First-principles data

With ωB97M(2)//PBE0-D3(BJ), we obtain for the gas-phase reaction NbOCl3 → NbCl3 + O (remark: not checked against measurements) a heat of reaction, ΔH, at 298 K of 748.8 kJ/mol. With DFT-r2SCAN, we obtain for a Ga atom (bonded to 5 O; 2.50 Å from the defect) at interstitial H (charge +1; as a hydroxyl; nearest metals Ga at 2.5 Å, Ga at 2.6 Å, Ga at 2.6 Å, Ga at 3.2 Å and Ga at 3.3 Å) in amorphous Ga2O3 (remark: not checked against measurements; a learned potential made the glass; without the cell's charged background, about 0.2 eV higher per unit of positive charge; with the core hole its sign may differ) a ΔE_B(Ga 1s, initial state) with respect to the pristine-film Ga average of 0.05 eV and a Ga 1s binding energy shift without final-state effects, relative to the same atom in the absence of the defect of 0.16 eV. With r2SCAN+rVV10, we obtain for wurtzite AlN with In on 8.33% of the cation sites and La on 8.33% of the cation sites (stress-free, one quasi-random Al40In4La4N48 cell) a cell volume divided by the number of cation sites of 22.93 Å³, an axial ratio of 1.602 and a mean wurtzite internal parameter u of 0.3821. Calculations on a C atom (bonded to 3 H and N; one of 8 alike) of intact adsorbed Hf(NMe2)4 on a-HfO₂ with OH coverage of 6.7 nm⁻² (surface coverage 0.84 nm⁻²) with HSE06 ΔSCF on r2SCAN+rVV10 geometries (remark: not checked against measurements; one small patch, and a learned potential made the glass; at best metastable, as a reacted form is lower; a bond of the surface opens) yield a C 1s binding energy shift relative to C bonded to 3 H and one N in gas-phase TDMAH of -0.65 eV. Calculations on Zn in an interstitial position (Znᵢ) in α-arsenic triselenide with DFT-HSE06 yield a shortest Zn–Se bond length, q = +2 of 2.58 angstrom and a shortest Zn–As bond length, q = 0 of 2.45 angstrom. With r2SCAN+rVV10, we obtain for neodymium-doped ZrO₂ in the polar Pca2_1 phase, Nd on 6.25% of cation sites with compensating V_O on 1.56% of O sites ((001) layer biaxially strained by +2%, one Zr₃₀Nd₂O₆₃ quasirandom cell, no configurational averaging) (remark: not checked against measurements; 4f levels left out) a theoretical energy gap (counting any defect levels) of 3.71 eV. Calculations on Pca21 Y:ZrO₂ (6.25% Y on the cation sublattice, 1.56% compensating V_O on the O sublattice, dopants filling adjacent (001) cation planes in sequence) (Zr₃₀Y₂O₆₃ cell at its equilibrium lattice parameters) with r2SCAN+rVV10 yield an a of 5.262 angstrom, a cell length b of 5.084 angstrom and a c-axis lattice constant of 5.118 angstrom. Calculations on the loss of one H atom from adsorbed HCOO to the Mo(110) surface, leaving CO₂* and H* with RPBE//rev-vdW-DF2 yield an activation energy from the adsorbed reactant of 0.57 eV. With B2GP-PLYP-D3(BJ)//ωB97X-D3(BJ), we obtain for electron ionization of gaseous LaCl₃(C₂H₄) with neutral loss of LaCl₃ to leave C₂H₄⁺ and 2 free electrons (remark: not checked against measurements) a thermochemical threshold at 0 K of 11.03 eV. Calculations on Y–Ge co-doped polar o-phase Hf₀.₅Zr₀.₅O₂ (Pca2_1) with Y on 6.25% and Ge on 3.12% of cation sites, compensated by vacancies on 1.56% of O sites (mechanically free, single Zr₁₅Hf₁₄Y₂GeO₆₃ SQS, monodomain, long axis as 1, polarization as 3, sign of P taken from the fluorite reference) with r2SCAN+rVV10 (remark: not checked against measurements) yield an elastic constant C11 of 333 GPa, an elastic constant C22 of 387 GPa, an elastic constant C33 of 385 GPa, an elastic constant C23 of 128 GPa, an elastic constant C13 of 106 GPa and an elastic constant C12 of 135 GPa. Calculations on the reaction Mo(NH2)Br4* → Mo(NH2)Br3* + Br* on Mo/N-terminated β-Mo2N(001) with optB88-vdW//rev-vdW-DF2 (remark: this method puts whole depositions too far uphill) yield a reaction energy with each species adsorbed separately of -0.89 eV. With PBE0-D3(BJ)//ωB97X-D3(BJ), we obtain for gaseous MoCl(NMe2)⁻ (sextet, anion of: chloro(dimethylamido)molybdenum) (remark: a ground state's spin is unsure) an electronic energy difference E(quartet) − E(sextet) of 0.38 eV.